First-principles data

GaAl2P2As (space group Imm2), (010) surface, 5.9 Å film by LDA → valence band maximum below the vacuum level 5.63 eV